Simulation summary

According to scalar-relativistic CCSD(T), an isolated pair of neutral Mo and Cs atoms (lowest electronic state found, relative to the separate atoms) (remark: not checked against measurements) has an interaction energy (1.4 Å apart) of 57.46 eV, an interaction energy (1.5 Å apart) of 38.75 eV, an interaction energy (1.6 Å apart) of 26.12 eV, an interaction energy (1.8 Å apart) of 11.74 eV and an interaction energy (2.2 Å apart) of 2.512 eV. At the scalar-relativistic r2SCAN level, a pair of neutral Se and Ir atoms in vacuum (lowest state found, referenced to the free atoms) (remark: not checked against measurements; lacks spin-orbit coupling, which matters here) shows an interaction energy (1.8 Å apart) of -0.918 eV and an interaction energy (2 Å apart) of -3.750 eV. According to scalar-relativistic MP2, a pair of neutral F and Kr atoms in vacuum (lowest state found, referenced to the free atoms) (remark: not checked against measurements) has an interaction energy (0.45 Å apart) of 912.5 eV, an interaction energy (0.5 Å apart) of 678.9 eV, an interaction energy (0.6 Å apart) of 397.0 eV, an interaction energy (0.7 Å apart) of 235.4 eV, an interaction energy (0.8 Å apart) of 138.1 eV and an interaction energy (0.9 Å apart) of 81.47 eV. At the scalar-relativistic CCSD(T) level, a system of two uncharged Ne atoms in free space (lowest state found, referenced to the free atoms) (remark: the same calculation in r2SCAN missed its lab check on noble gases' repulsion below 80 eV) shows an interaction energy (0.8 Å apart) of 66.33 eV, an interaction energy (0.9 Å apart) of 50.97 eV, an interaction energy (1 Å apart) of 36.32 eV, an interaction energy (1.1 Å apart) of 23.84 eV, an interaction energy (1.2 Å apart) of 15.10 eV and an interaction energy (1.3 Å apart) of 9.513 eV. According to scalar-relativistic r2SCAN, a pair of neutral Al and Ca atoms in vacuum (lowest state found, referenced to the free atoms) (remark: not checked against measurements) has an interaction energy (1.6 Å apart) of 8.445 eV, an interaction energy (1.8 Å apart) of 4.420 eV, an interaction energy (2 Å apart) of 1.963 eV, an interaction energy (2.2 Å apart) of 0.493 eV, an interaction energy (2.4 Å apart) of -0.318 eV and an interaction energy (2.6 Å apart) of -0.674 eV. According to scalar-relativistic r2SCAN, an isolated pair of neutral He and Re atoms (lowest electronic state found, relative to the separate atoms) (remark: not checked against measurements; lacks spin-orbit coupling, which matters here) has an interaction energy (0.6 Å apart) of 143.0 eV, an interaction energy (0.7 Å apart) of 84.38 eV, an interaction energy (0.8 Å apart) of 51.62 eV, an interaction energy (0.9 Å apart) of 32.27 eV, an interaction energy (1 Å apart) of 20.37 eV and an interaction energy (1.1 Å apart) of 12.98 eV. According to scalar-relativistic r2SCAN, a pair of neutral Ag and Re atoms in vacuum (lowest state found, referenced to the free atoms) (remark: not checked against measurements; lacks spin-orbit coupling, which matters here) has an interaction energy (1.1 Å apart) of 159.0 eV, an interaction energy (1.2 Å apart) of 101.0 eV, an interaction energy (1.3 Å apart) of 64.99 eV, an interaction energy (1.4 Å apart) of 42.27 eV, an interaction energy (1.5 Å apart) of 27.24 eV and an interaction energy (1.6 Å apart) of 17.53 eV. At the scalar-relativistic ωB97M-V level, an isolated pair of neutral Pd and I atoms (lowest electronic state found, relative to the separate atoms) (remark: not checked against measurements) shows an interaction energy (1.4 Å apart) of 45.62 eV, an interaction energy (1.5 Å apart) of 28.69 eV, an interaction energy (1.6 Å apart) of 17.70 eV, an interaction energy (1.8 Å apart) of 5.820 eV, an interaction energy (2 Å apart) of 0.803 eV and an interaction energy (2.2 Å apart) of -1.180 eV. According to scalar-relativistic CCSD(T), a pair of neutral Mn and Rh atoms in vacuum (lowest state found, referenced to the free atoms) (remark: not checked against measurements) has an interaction energy (0.3 Å apart) of 7366.1 eV, an interaction energy (0.35 Å apart) of 4940.8 eV, an interaction energy (0.4 Å apart) of 3443.2 eV, an interaction energy (0.45 Å apart) of 2463.1 eV, an interaction energy (0.5 Å apart) of 1809.5 eV and an interaction energy (0.6 Å apart) of 999.2 eV. At the scalar-relativistic CCSD(T) level, a system of two uncharged Br atoms in free space (lowest state found, referenced to the free atoms) (remark: not checked against measurements) shows an interaction energy (1.2 Å apart) of 67.35 eV, an interaction energy (1.3 Å apart) of 43.66 eV, an interaction energy (1.4 Å apart) of 27.63 eV, an interaction energy (1.5 Å apart) of 16.88 eV, an interaction energy (1.6 Å apart) of 9.744 eV and an interaction energy (1.8 Å apart) of 2.009 eV. At the scalar-relativistic MP2 level, a pair of neutral H and Ag atoms in vacuum (lowest state found, referenced to the free atoms) (remark: not checked against measurements) shows an interaction energy (0.05 Å apart) of 8839.0 eV, an interaction energy (0.07 Å apart) of 5520.9 eV, an interaction energy (0.1 Å apart) of 3212.8 eV, an interaction energy (0.125 Å apart) of 2218.8 eV, an interaction energy (0.15 Å apart) of 1609.7 eV and an interaction energy (0.2 Å apart) of 947.3 eV. At the scalar-relativistic LDA level, a pair of neutral As and Sb atoms in vacuum (lowest state found, referenced to the free atoms) (remark: not checked against measurements) shows an interaction energy (0.7 Å apart) of 813.0 eV, an interaction energy (0.8 Å apart) of 495.1 eV, an interaction energy (0.9 Å apart) of 300.9 eV, an interaction energy (1 Å apart) of 185.5 eV, an interaction energy (1.1 Å apart) of 116.8 eV and an interaction energy (1.2 Å apart) of 74.67 eV. At the scalar-relativistic ωB97M-V level, a pair of neutral Ru and Te atoms in vacuum (lowest state found, referenced to the free atoms) (remark: not checked against measurements) shows an interaction energy (0.8 Å apart) of 639.0 eV, an interaction energy (0.9 Å apart) of 403.2 eV, an interaction energy (1 Å apart) of 261.0 eV, an interaction energy (1.1 Å apart) of 170.6 eV, an interaction energy (1.2 Å apart) of 111.1 eV and an interaction energy (1.3 Å apart) of 71.98 eV. According to scalar-relativistic LDA, an isolated pair of neutral Ca and Te atoms (lowest electronic state found, relative to the separate atoms) (remark: not checked against measurements) has an interaction energy (1.2 Å apart) of 81.07 eV, an interaction energy (1.3 Å apart) of 54.79 eV, an interaction energy (1.4 Å apart) of 36.81 eV, an interaction energy (1.5 Å apart) of 24.83 eV, an interaction energy (1.6 Å apart) of 16.63 eV and an interaction energy (1.8 Å apart) of 6.221 eV. According to scalar-relativistic PBE0, an isolated pair of neutral N and In atoms (lowest electronic state found, relative to the separate atoms) (remark: not checked against measurements) has an interaction energy (0.15 Å apart) of 11210.6 eV, an interaction energy (0.2 Å apart) of 6540.4 eV, an interaction energy (0.25 Å apart) of 4066.3 eV, an interaction energy (0.3 Å apart) of 2659.6 eV, an interaction energy (0.35 Å apart) of 1828.7 eV and an interaction energy (0.4 Å apart) of 1311.8 eV. According to scalar-relativistic MP2, a pair of neutral Mg and Ni atoms in vacuum (lowest state found, referenced to the free atoms) (remark: not checked against measurements; far from CCSD(T), as second order isn't enough) has an interaction energy (2.2 Å apart) of -2.219 eV. At the scalar-relativistic Hartree-Fock level, a pair of neutral As and W atoms in vacuum (lowest state found, referenced to the free atoms) (remark: not checked against measurements; lacks spin-orbit coupling, which matters here) shows an interaction energy (1.6 Å apart) of 14.50 eV, an interaction energy (1.8 Å apart) of 5.219 eV, an interaction energy (2 Å apart) of 1.335 eV and an interaction energy (2.2 Å apart) of -0.207 eV. According to scalar-relativistic PBE0, a pair of neutral H and Ca atoms in vacuum (lowest state found, referenced to the free atoms) (remark: not checked against measurements) has an interaction energy (1.2 Å apart) of 2.673 eV, an interaction energy (1.3 Å apart) of 1.163 eV, an interaction energy (1.4 Å apart) of 0.064 eV and an interaction energy (1.5 Å apart) of -0.719 eV. According to scalar-relativistic CCSD(T), a pair of neutral O and Zn atoms in vacuum (lowest state found, referenced to the free atoms) (remark: not checked against measurements) has an interaction energy (0.125 Å apart) of 11407.6 eV, an interaction energy (0.15 Å apart) of 8210.2 eV, an interaction energy (0.2 Å apart) of 4650.7 eV, an interaction energy (0.25 Å apart) of 2906.3 eV, an interaction energy (0.3 Å apart) of 1958.5 eV and an interaction energy (0.35 Å apart) of 1352.9 eV. According to scalar-relativistic LDA, a pair of neutral Rh and W atoms in vacuum (lowest state found, referenced to the free atoms) (remark: not checked against measurements; lacks spin-orbit coupling, which matters here) has an interaction energy (1.8 Å apart) of -4.237 eV and an interaction energy (2 Å apart) of -5.964 eV. At the scalar-relativistic PBE0 level, a pair of neutral As and Sr atoms in vacuum (lowest state found, referenced to the free atoms) (remark: not checked against measurements) shows an interaction energy (0.7 Å apart) of 620.7 eV, an interaction energy (0.8 Å apart) of 375.3 eV, an interaction energy (0.9 Å apart) of 240.3 eV, an interaction energy (1 Å apart) of 159.1 eV, an interaction energy (1.1 Å apart) of 106.8 eV and an interaction energy (1.2 Å apart) of 71.64 eV. According to scalar-relativistic PBE0, a pair of neutral Ni and Au atoms in vacuum (lowest state found, referenced to the free atoms) (remark: not checked against measurements) has an interaction energy (0.8 Å apart) of 445.5 eV, an interaction energy (0.9 Å apart) of 267.5 eV, an interaction energy (1 Å apart) of 165.4 eV, an interaction energy (1.1 Å apart) of 103.9 eV, an interaction energy (1.2 Å apart) of 65.70 eV and an interaction energy (1.3 Å apart) of 41.48 eV. According to scalar-relativistic r2SCAN, a pair of neutral H and I atoms in vacuum (lowest state found, referenced to the free atoms) (remark: not checked against measurements) has an interaction energy (0.05 Å apart) of 9857.7 eV, an interaction energy (0.07 Å apart) of 6150.3 eV, an interaction energy (0.1 Å apart) of 3567.5 eV, an interaction energy (0.125 Å apart) of 2468.6 eV, an interaction energy (0.15 Å apart) of 1804.8 eV and an interaction energy (0.2 Å apart) of 1079.6 eV. At the scalar-relativistic LDA level, a pair of neutral Ca and Cd atoms in vacuum (lowest state found, referenced to the free atoms) (remark: not checked against measurements) shows an interaction energy (2 Å apart) of 4.155 eV, an interaction energy (2.2 Å apart) of 2.301 eV, an interaction energy (2.4 Å apart) of 1.201 eV, an interaction energy (2.6 Å apart) of 0.477 eV, an interaction energy (2.8 Å apart) of 0.071 eV and an interaction energy (3 Å apart) of -0.143 eV. At the scalar-relativistic LDA level, a pair of neutral N and S atoms in vacuum (lowest state found, referenced to the free atoms) (remark: not checked against measurements) shows an interaction energy (0.1 Å apart) of 8455.8 eV, an interaction energy (0.125 Å apart) of 5942.4 eV, an interaction energy (0.15 Å apart) of 4398.9 eV, an interaction energy (0.2 Å apart) of 2653.9 eV, an interaction energy (0.25 Å apart) of 1706.9 eV and an interaction energy (0.3 Å apart) of 1136.5 eV. At the scalar-relativistic r2SCAN level, an isolated pair of neutral Ar and Tl atoms (lowest electronic state found, relative to the separate atoms) (remark: not checked against measurements) shows an interaction energy (0.7 Å apart) of 695.1 eV, an interaction energy (0.8 Å apart) of 421.5 eV and an interaction energy (0.9 Å apart) of 264.9 eV. According to scalar-relativistic CCSD(T), a pair of neutral V and Bi atoms in vacuum (lowest state found, referenced to the free atoms) (remark: not checked against measurements; lacks spin-orbit coupling, which matters here; less sure, as one determinant describes the pair poorly) has an interaction energy (1.4 Å apart) of 39.95 eV and an interaction energy (2.4 Å apart) of -1.201 eV. At the scalar-relativistic r2SCAN level, a pair of neutral Ti and Re atoms in vacuum (lowest state found, referenced to the free atoms) (remark: not checked against measurements; r2SCAN's free Ti atom has a configuration that isn't the lowest in CCSD(T); lacks spin-orbit coupling, which matters here) shows an interaction energy (1.6 Å apart) of 0.110 eV, an interaction energy (1.8 Å apart) of -2.831 eV and an interaction energy (2 Å apart) of -3.271 eV. According to scalar-relativistic MP2, a pair of neutral Si and Nb atoms in vacuum (lowest state found, referenced to the free atoms) (remark: not checked against measurements) has an interaction energy (1.2 Å apart) of 42.62 eV, an interaction energy (1.3 Å apart) of 26.42 eV, an interaction energy (1.4 Å apart) of 16.11 eV, an interaction energy (1.5 Å apart) of 9.492 eV, an interaction energy (1.6 Å apart) of 4.956 eV and an interaction energy (1.8 Å apart) of -0.140 eV. According to scalar-relativistic LDA, an isolated pair of neutral H and W atoms (lowest electronic state found, relative to the separate atoms) (remark: not checked against measurements) has an interaction energy (0.07 Å apart) of 8086.9 eV, an interaction energy (0.1 Å apart) of 4608.5 eV, an interaction energy (0.125 Å apart) of 3158.7 eV, an interaction energy (0.15 Å apart) of 2266.3 eV, an interaction energy (0.2 Å apart) of 1262.8 eV and an interaction energy (0.25 Å apart) of 765.0 eV. According to scalar-relativistic Hartree-Fock, a pair of neutral Sc and Te atoms in vacuum (lowest state found, referenced to the free atoms) (remark: not checked against measurements) has an interaction energy (0.6 Å apart) of 1058.2 eV, an interaction energy (0.7 Å apart) of 626.7 eV, an interaction energy (0.8 Å apart) of 398.5 eV, an interaction energy (0.9 Å apart) of 265.9 eV, an interaction energy (1 Å apart) of 182.7 eV and an interaction energy (1.1 Å apart) of 125.8 eV. According to scalar-relativistic PBE0, a pair of neutral Be and Mo atoms in vacuum (lowest state found, referenced to the free atoms) (remark: not checked against measurements) has an interaction energy (1.4 Å apart) of 6.181 eV, an interaction energy (1.5 Å apart) of 4.216 eV, an interaction energy (1.6 Å apart) of 2.794 eV, an interaction energy (1.8 Å apart) of 0.939 eV, an interaction energy (2 Å apart) of -0.092 eV and an interaction energy (2.2 Å apart) of -0.686 eV.